a regular Ge-Ge bond near the interface of nitrided GeO2 on Ge(001), 0.1 Å into the amorphous GeO2 from interface 2, at a site bonded to 3 Ge + 1 O by r²SCAN (remark: one site in one model; shallow levels aren't counted) -> stable charge across the gap of Ge 0.00 e